First-principles data

* EuZnSbF (P4/nmm): HSE06 maximum spin magnetic moment on a single atom 6.719 μB
* CuS₇Sc₃Si (P6₃, hexagonal), shear strain of +3.38% between the [11̄00] and [112̄0] directions: PBEsol strain-induced change in total energy 2.709 meV per atom, τ_shear 1.448 GPa
* AlIn₄P₄Sb (Imm2, orthorhombic): MACE-MPA-0 (machine-learned potential) θD^el 267.8 K
* Ba₂Cd₂Cu₂O₅ (C2/m, monoclinic): GAM mh* (harmonic average over directions) 2.802 m_e
* Mn₄ScTa (P4/mmm, tetragonal): PBEsol total magnetic moment per atom 0.34 μ_B/atom
* W3Se4 (P63/m): PBEsol Hill shear modulus 45.91 GPa, modulus of elasticity (Hill average) 115.1 GPa, elastic stiffness coefficient c11 107.2 GPa, elastic stiffness coefficient c12 49.13 GPa, elastic stiffness coefficient c13 55.44 GPa, elastic stiffness coefficient c33 193.0 GPa
* Ba₂HfO₄ (I4/mmm, tetragonal): HSE06 computed band gap 4.86 eV
* ε-Fe₃Ge, uniaxially strained by +2.4% along [0001]: r²SCAN+SOC total magnetic moment per atom 1.83 μ_B/atom; vs lab value: unstrained Fe3Ge (ε (hexagonal), P63/mmc): saturation moment per atom = 1.65 μB
* CsKP₃ (Fmmm, orthorhombic): TPSS (remark: doubtful: it includes the strain energy of another functional's geometry) E_f -0.51 eV per atom
* MoNiSi₃Ti (Amm2, orthorhombic): r²SCAN E_f -0.35 eV per atom
* B2 cobalt monosilicide: vdW-DF-cx computed band gap 0.00 eV
* Au₅Mo (P6̄2m, hexagonal), (0001)-plane biaxial strain: -1%: r²SCAN volume per atom 17.0 A^3/atom